Calculated properties

With r²SCAN molecular dynamics, we obtain for one impact of a neutral 25 eV F atom on bare Ru(0001) slab (at normal incidence, lateral offsets 0.77 Å from Ru at the top and 1.30 Å from Ru 2.0 Å down from the top, surface at 0 K) (remark: one trajectory, not a mean) a max. F depth relative to the highest host atom (positive below, negative above) of -0.79 angstrom, a minimum projectile–Ru distance along the trajectory of 1.27 angstrom and a peak recoil kinetic energy of any single Ru atom in the slab of 7.63 eV. With r²SCAN molecular dynamics, we obtain for one impact of a neutral 5 eV F atom on unpassivated a-InGaZnO4 (incidence along the normal, b = 1.69 Å to O at the top and b = 0.10 Å to In at depth 1.2 Å below the top, aimed 0.1 Å from the highest In atom, slab at 0 K) (remark: one trajectory, not a mean; a learned potential made the glass) a max. F depth relative to the highest host atom (positive below, negative above) of -0.35 angstrom, a minimum projectile–Ga distance along the trajectory of 3.30 angstrom, a minimum projectile–In distance along the trajectory of 1.55 angstrom and a minimum projectile–O distance along the trajectory of 1.83 angstrom.